At the hybrid DFT (HSE06) level, a C atom (bonded to 1 H at 1.11 Å and 3 Si at 1.93 to 1.94 Å; bonded to the added H; 3.9 Å into the 4H-SiC from the interface at the Si face (0001) of 4H-SiC) at interstitial H (charge +1; 4.6 Å into the 4H-SiC from the interface at the Si face (0001) of 4H-SiC) in a stack of Al2O3 on (0001) 4H-SiC (remark: one small model of the interface) shows an IAO-derived net atomic charge q(C) in the ground state of -1.01 e.